First-principles data

The (V_O + Sr_Hf) complex in monoclinic hafnium(IV) oxide [P21/c, monoclinic] (charge -1, spin 1/2, on the O site with 3 Hf at a mean 2.08 Å, about C1 symmetry, nucleus: Hf with 6 O at 1.98 to 2.24 Å, 3.56 Å from the atom with the most spin) was studied in HSE06 (remark: hardly checked against measurements for such a metal; the orbital term is left out, and may be large; the isotropic part lacks core polarization), where its ¹⁷⁷Hf HFC principal value A_ii (lowest in magnitude) equals 117 MHz, its ¹⁷⁷Hf principal hyperfine coupling constant (middle by magnitude) equals 119 MHz and its hafnium-177 hyperfine interaction tensor eigenvalue farthest from zero equals 153 MHz.